Simulation summary

Calculations on Zr3CoNiPdAl3(11-21) surface [P-6, no. 174] (outermost layer NiAl, subsurface Zr) with DFT (r2SCAN) yield an electron work function of 4.29 eV.
With DFT (r2SCAN), we obtain for the (021) surface of Mg5Ga2 [Ibam] (ending in Mg over Mg and MgGa2) a specific surface energy of 0.83 J/m².
Calculations on Ca4GeN4(010) surface [P-1, no. 2] (outermost layer Ca, subsurface Ca and N, from the bulk band edges) with DFT (r2SCAN) (remark: The ionisation energy lies outside the usual range, so it may be wrong) yield an ionization potential of 1.69 eV.
Calculations on Sr3Sn2O7(100) surface [Cmcm, no. 63] (outermost layer O, subsurface Sr, from the bulk band edges) with hybrid DFT (HSE06) yield an electron affinity χ of 1.30 eV.
Calculations on interstitial Mo in Cu2MoS4 [P-42m] with r²SCAN+rVV10 with HSE06 band edges yield a number of singly occupied orbitals in the +2 charge state of 2.
With r²SCAN with HSE06 band edges, we obtain for a substitutional Mg impurity at the Y site in YAlO3 [Pnma, no. 62] (at the chemical potential limit most favorable to the defect) a defect formation energy of the +1 charge state for E_F at the valence band edge of 1.90 eV, a defect formation energy of the 0 charge state for E_F at the valence band edge of 2.35 eV and a defect formation energy of the -1 charge state for E_F at the valence band edge of 3.47 eV.
Calculations on a substitutional Sn impurity at the As site in InAsSe3 [Cmc2_1, no. 36] with r²SCAN+rVV10 with HSE06 band edges (remark: further charges may be stable) yield a FWHM at room temperature of the luminescence from hole capture by a centre of charge -1 of 0.25 eV.
Calculations on a substitutional Er impurity at the Bi site in Bi2Se2S [Pnma, no. 62] (4c site at fractional coordinates (0.01, 0.25, 0.17), growth optimized for forming this defect) with r²SCAN+rVV10 with HSE06 band edges (remark: further charges may be stable) yield a formation energy ΔE_f with the Fermi level at the center of the bandgap of 0.46 eV.
With DFT (r2SCAN), we obtain for HoCu4Cd(111) surface [F-43m, no. 216] (outermost layer 3 Cu, subsurface Cd and, on the other side, outermost layer Ho, subsurface Cu) a surface energy γ̄ (mean of top and bottom surfaces) of 1.53 J/m² and a half the trace of the mean surface stress tensor (tensile positive) of 0.8 N/m.
With DFT (r2SCAN), we obtain for WRh3(10-11) surface [P6_3/mmc, no. 194] (outermost layer 2 Rh, subsurface WRh) a change in distance of the outermost Rh atoms from the slab midplane on relaxation of -0.11 Å.
Calculations on AgInP2O7(001) surface [P2_1/c, no. 14] (outermost layer half a plane of In, subsurface Ag, O, 2 O, 2 O, O, O, P, P, P, P, O, O, 2 O, 2 O, O, Ag, 2 In and Ag) with DFT (r2SCAN) yield a calculated surface band gap of 2.61 eV.
Calculations on the N–Ge complex (N(O)–Ge(Ga)) in monoclinic Ga2O3 with DFT (r2SCAN) (remark: Ge_Ga–N_O(+5) is lower with its parts further apart; Ge_Ga–N_O(+5) may not be converged; the host may rearrange around Ge_Ga–N_O(+3)) yield an ε(5+/3+) − E_v of -0.41 eV.